crystal	space group	system	method	remark	result
BaFeO₂H	P4/mmm	-	PBEsol+SOC	-	density of states within about 0.2 eV of the Fermi level 0.422 states/eV per atom; largest spin moment on one atom 2.504 μB; largest orbital moment on one atom, in size 0.034 μB
TiPt₂Al₅	I4/mmm	uniaxially strained by +2.4% along [100], zero transverse strain	HSE06 hybrid DFT	-	density of states within about 0.2 eV of the Fermi level 0.261 states/eV per atom; energy relative to the unstrained cell 5.716 meV/atom; uniaxial stress, positive in tension 4.971 GPa
CaAuAs	P6̄m2	-	WC	-	density of states within about 0.2 eV of the Fermi level 0.281 states/eV per atom; mean Fermi velocity 4.497 10⁵ m/s
CeHI₂	R3m	-	rVV10	-	density of states within about 0.2 eV of the Fermi level 1.570 states/eV per atom; mean Fermi velocity 0.202 10⁵ m/s; spin polarisation near the Fermi level 100 %; largest spin moment on one atom 0.974 μB
Pt₂Co₅Ni₃	P3m1	external pressure of 10 GPa	r2SCAN meta-GGA	-	density of states within about 0.2 eV of the Fermi level 0.905 states/eV per atom; spin polarisation near the Fermi level -70.05 %; largest spin moment on one atom 2.011 μB
NiRuCu₃	Imm2	-	HSE06 hybrid DFT	-	density of states within about 0.2 eV of the Fermi level 0.546 states/eV per atom
Fe₄Ir₃Ni	I4/mmm	-	r2SCAN meta-GGA	not the ground state	density of states within about 0.2 eV of the Fermi level 1.126 states/eV per atom; spin polarisation near the Fermi level 1.05 %; largest spin moment on one atom 2.847 μB
Ti₇Bi	I4/mmm	biaxial ε∥ = +3%, (110) plane	DFT (PBEsol)	doubtful: the average over energy may be far from the value at the Fermi level itself, and can even change the other way	density of states within about 0.2 eV of the Fermi level 1.350 states/eV per atom
La2Pt3Ag3	Amm2	-	r2SCAN+rVV10	-	density of states within about 0.2 eV of the Fermi level 0.459 states/eV per atom
SrAgSn	P-62m	-	r2SCAN meta-GGA	-	density of states within about 0.2 eV of the Fermi level 0.397 states/eV per atom; shear modulus (Hill average) 25.23 GPa; Young's modulus (Hill average) 64.17 GPa; elastic constant C11 75.77 GPa; elastic constant C12 32.13 GPa; elastic constant C13 30.92 GPa
Fe₂WCSn	P4/mmm	biaxial ε∥ = +1%, (001) plane	DFT-LDA	-	density of states within about 0.2 eV of the Fermi level 0.820 states/eV per atom; spin polarisation near the Fermi level -26.30 %; largest spin moment on one atom 1.486 μB; orbital moment of the most magnetic element 0.075 μB; energy relative to the unstrained cell 1.968 meV/atom; mean in-plane stress, positive in tension 3.610 GPa
Y₃RhPd₂Ga₃	P6̄2m	in the unit cell of Sc₃RhPd₂Ga₃	DFT-LDA	-	density of states within about 0.2 eV of the Fermi level 0.607 states/eV per atom
Ti2Si2CrC5	P3m1	-	DFT (PBEsol)	-	density of states within about 0.2 eV of the Fermi level 0.292 states/eV per atom; spin polarisation near the Fermi level 58.74 %; largest spin moment on one atom 1.782 μB
IrAg7	Fm-3m	at 3 GPa	DFT-LDA	-	density of states within about 0.2 eV of the Fermi level 0.406 states/eV per atom
BaIrPtO6	P312	+0.5% biaxial strain in the (0001) plane	DFT-LDA	-	density of states within about 0.2 eV of the Fermi level 0.791 states/eV per atom; spin polarisation near the Fermi level 5.52 %; largest spin moment on one atom 0.352 μB
Mg₃PtAu₂	P4/mmm	-	r2SCAN meta-GGA	-	density of states within about 0.2 eV of the Fermi level 0.302 states/eV per atom; shear modulus (Hill average) 38.09 GPa; Young's modulus (Hill average) 101.9 GPa; elastic constant C11 126.7 GPa; elastic constant C12 98.50 GPa; elastic constant C13 89.72 GPa
Ti5FeSn2O	Cm	-	r2SCAN meta-GGA	-	density of states within about 0.2 eV of the Fermi level 0.656 states/eV per atom; spin polarisation near the Fermi level -19.04 %; largest spin moment on one atom 2.814 μB
UFe3B2	P6/mmm	+4.5% biaxial strain in the (0001) plane, other dimensions held	r2SCAN meta-GGA	-	density of states within about 0.2 eV of the Fermi level 0.632 states/eV per atom; energy relative to the unstrained cell 78.95 meV/atom; mean in-plane stress, positive in tension 24.06 GPa
VRu₇	Fm3̄m	in the unit cell of VNi₇	DFT (PBEsol)	doubtful	density of states within about 0.2 eV of the Fermi level 0.771 states/eV per atom
Co₅Ni₃	Cmmm	uniaxially strained by +2.25% along [100], zero transverse strain	SCAN+rVV10	-	density of states within about 0.2 eV of the Fermi level 0.803 states/eV per atom; spin polarisation near the Fermi level -65.47 %; largest spin moment on one atom 2.013 μB
ZrFeH	Pmma	-	HISS	-	density of states within about 0.2 eV of the Fermi level 0.188 states/eV per atom; spin polarisation near the Fermi level 60.32 %; largest spin moment on one atom 1.888 μB
D019 Ni₃Sn	-	uniaxial strain ε = +2% along [0001]	MN15-L	-	density of states within about 0.2 eV of the Fermi level 0.556 states/eV per atom
WNi₂	Cmcm	biaxial ε∥ = -1%, (001) plane	MS-PBEl	-	density of states within about 0.2 eV of the Fermi level 0.732 states/eV per atom
TiRuAs	P6̄2m	-	DFT-LDA	-	density of states within about 0.2 eV of the Fermi level 0.778 states/eV per atom
ordered La₂Co₂Al₀.₅Ga₀.₅	C2	-	r2SCAN meta-GGA	-	density of states within about 0.2 eV of the Fermi level 0.668 states/eV per atom
Mo₄AuGeC₂	P6̄m2	-	DFT-LDA	-	density of states within about 0.2 eV of the Fermi level 0.566 states/eV per atom
Ti2MoGe6	C222	-	r2SCAN+D3(BJ)	-	density of states within about 0.2 eV of the Fermi level 0.304 states/eV per atom
delta′-niobium mononitride	-	strained +3.38% in shear between [0001] and [11̄00]	LAK	-	density of states within about 0.2 eV of the Fermi level 0.167 states/eV per atom; mean Fermi velocity 4.517 10⁵ m/s
CoIrHf3Si4	Cm	-	HSE06 hybrid DFT	-	density of states within about 0.2 eV of the Fermi level 0.354 states/eV per atom
GeSi2C2	R3m	-	DFT-LDA	-	density of states within about 0.2 eV of the Fermi level 0.121 states/eV per atom
Nb₃Si₂	P4/mbm	external pressure of 5 GPa	r2SCAN meta-GGA	doubtful: the average over energy may be far from the value at the Fermi level itself, and can even change the other way	density of states within about 0.2 eV of the Fermi level 0.633 states/eV per atom
CuHf₂Sb₃	P4̄m2	-	rev-vdW-DF2	doubtful: the k-mesh, or the interpolation on it, may be too coarse	density of states within about 0.2 eV of the Fermi level 0.520 states/eV per atom